Computed values

Calculations on a C atom (in C2H6Al; bonded to 3 H and Al, and to Al of the surface) of reacted AlMe2Cl (split into C2H6Al (on Al and O) and Cl (on Al)) on bare, unpassivated amorphous Al₂O₃ (at a coverage of 0.90/nm²) with HSE06 ΔSCF on r²SCAN+rVV10 geometries (remark: its lab check passed, but had no case like this; one small patch, and a learned potential made the glass; other products may be lower) yield a core-level C 1s binding energy (from the vacuum level of the adsorbate-free surface, calibrated to one measured line) of 290.59 eV. Calculations on an isolated pair of neutral N and Ir atoms (lowest electronic state found, classical scattering by the repulsive part of the potential, by centre-of-mass energy) with scalar-relativistic MP2 (remark: not checked against measurements; far from CCSD(T), as second order isn't enough) yield a momentum-transfer cross section (at 100 eV) of 2.60 Å², a momentum-transfer cross section (at 300 eV) of 1.67 Å², a momentum-transfer cross section (at 1000 eV) of 0.881 Å² and a momentum-transfer cross section (at 3000 eV) of 0.422 Å². With ωB97M-V//ωB97X-D3(BJ), we obtain for removal of one neutral bromine atom from SnCl₃Br⁺ in vacuum to leave SnCl₃⁺ (remark: not checked against measurements) a dissociation energy at 0 K of 0.82 eV. With DFT-HSE06, we obtain for Sc_Si in β-N₄Si₃ (most favourable atomic arrangement for each defect charge) (remark: not checked against measurements) a transition level above valence band (0/-1) of 0.59 eV, a pressure coefficient of the transition level's height above the valence band (0/-1) of -1 meV/GPa and a pressure coefficient of the transition level's depth below the conduction band (0/-1) of 15 meV/GPa.